First-principles data

AlNi (Pm-3m) (in tension along [100], other stresses relaxed) was studied in DFT (r2SCAN) (remark: past the first instability in r2SCAN), where its stiffness of the softest long-wavelength acoustic wave (at 40% tensile strain) equals -5.4 GPa, its stiffness of the softest long-wavelength acoustic wave (at 42.5% tensile strain) equals -10.2 GPa, its stiffness of the softest long-wavelength acoustic wave (at 47.5% tensile strain) equals -23.0 GPa and its stiffness of the softest long-wavelength acoustic wave (at 52.5% tensile strain) equals -37.7 GPa.

Ta (Im-3m) (in shear on (112) along [-1-11], other stresses relaxed) was studied in DFT (r2SCAN) (remark: past the first instability in r2SCAN), where its stiffness of the softest long-wavelength acoustic wave (at 17.5% shear strain) equals 6.9 GPa.